{"formula": "HfC", "sg": "I4/mmm", "case": "O substituting for C, under +1% of biaxial strain in the (001) plane, 1 in 16", "xc": "PBEsol", "unit-cell parameter a [Å]": 3.289, "length of lattice vector c [Å]": 4.582, "mean dopant-site bond length (CN = 6) [Å]": 2.363, "ΔV/V (per-atom volumes) [%]": -0.102}
{"formula": "Hf2SnS6", "case": "neutral Hf vacancy in a sheet, 27-atom cell", "xc": "HSE06", "remark": "doubtful", "conduction band minimum below the vacuum level [eV]": 4.92}